Calculated properties

## Hf3Mo2Pd (Cmmm), (010) surface, 20.6 Å film
TM results
remark: doubtful: it includes the strain energy of another functional's geometry
surface energy per unit area: 2.89 J/m²

## YNi2SiP (I4mm, No. 107)
HSEsol results
average DOS within approximately ±0.2 eV of the Fermi level: 0.282 states/eV per atom

## TiTa4C4 (I4/m, No. 87)
r2SCAN meta-GGA results
average DOS within approximately ±0.4 eV of the Fermi level: 0.381 states/eV per atom

## Hf5IrGa2 (Fmmm, No. 69)
r2SCAN+SOC results
average DOS within approximately ±0.4 eV of the Fermi level: 0.956 states/eV per atom

## Lu12AsPS8 (Amm2, No. 38)
HISS results
volume: 20.5 Å^3/atom

## Pd3Au4 (Immm), (010) surface, 9.8 Å film
optB88-vdW results
remark: doubtful: it includes the strain energy of another functional's geometry
surface energy per unit area: 1.56 J/m²

## KHS (potassium hydrogen sulfide) (Pmc2_1, No. 26)
DFT (PBEsol) results
strong-absorption onset (α = 10 μm⁻¹): 5.016 eV
reflectance at 589 nm: 6.316 %
optical constant n at 589 nm: 1.671
k at 589 nm: 0.000
optical constant n at 193 nm: 1.843
k at 193 nm: 1.104

## Sc2Pd3Au4 (C2/m), (100) surface, 8.6 Å film
r2SCAN meta-GGA results
workfunction: 3.66 eV